ωB97M-V//r²SCAN+rVV10 with a CCSD(T) cluster correction run on hydroxylated α-cristobalite SiO2(101) with 4.9 single silanols per nm², etch step (*O)2SiF2 + HF(g) + HF(g) → (*O)SiF3 + *OH + HF(g) (HF breaking the Si-O back bond, with a second HF as the proton's relay; once the site has reacted with 1 HF), 1.63 nm^2 surface supercell (remark: not checked against measurements) finished: pre-reaction coadsorption energy of both molecules, negative when bound = -1.20 eV, reaction energy from the separated reactants to the separated products = -0.31 eV, final-state energy before desorption, relative to the separated reactants = -0.77 eV, desorption energy of the product molecule = 0.46 eV